DFT results

## orthorhombic Al5AuPtLa (Imm2)
r2SCAN+rVV10 results
remark: doubtful: it includes the strain energy of another functional's geometry
formation energy from the elements: -0.77 eV per atom

## Mn6FeCo3Ge6 (P312)
PBEsol results
formation energy from the elements: -0.14 eV per atom

## orthorhombic Y4BS3 (Cmmm)
PBEsol results
formation energy from the elements: -1.74 eV per atom

## Ag2In2S3Te (C2)
HSE06 results
formation energy from the elements: -0.51 eV per atom

## cubic SnIrMnTi (F-43m)
r2SCAN+rVV10 results
remark: doubtful: it includes the strain energy of another functional's geometry
formation energy from the elements: -0.43 eV per atom

## orthorhombic iron(II) fluoride (Pbcn)
BEEF-vdW results
remark: not the ground state; doubtful: it includes the strain energy of another functional's geometry
formation energy from the elements: -2.02 eV per atom
experiment: FeF2 (P42/mnm): formation enthalpy = -711.3 kJ/mol (298 K)

## TiNbC2 (P4/mmm)
PET-MAD-S 1.6 (machine-learned potential) results
formation energy from the elements: -0.90 eV per atom

## monoclinic W2TaS4Se2 (Cm)
rVV10 results
formation energy from the elements: -0.83 eV per atom

## orthorhombic Al4RhCoIr (Amm2)
PBEsol results
formation energy from the elements: -0.74 eV per atom

## La2LuScO6 (P3m1)
r2SCAN results
formation energy from the elements: -3.64 eV per atom

## orthorhombic Ga9Cu2Sc3 (Immm)
PET-OMAD-S (machine-learned potential) results
formation energy from the elements: -0.45 eV per atom

## SrMg2PtSi (I4mm)
HSE06 results
remark: doubtful: it includes the strain energy of another functional's geometry
formation energy from the elements: -0.64 eV per atom

## NbW2B6 (R-3m)
r2SCAN results
formation energy from the elements: -0.30 eV per atom

## orthorhombic Cd3SSeTe (Imm2)
PBEsol results
formation energy from the elements: -0.50 eV per atom

## tetragonal In2ScLu5O (I4mm)
MACE-MPA-0 (machine-learned potential) results
formation energy from the elements: -0.91 eV per atom

## monoclinic Nb2TaHf3C6 (C2/m)
PET-MAD-S 1.6 (machine-learned potential) results
formation energy from the elements: -0.94 eV per atom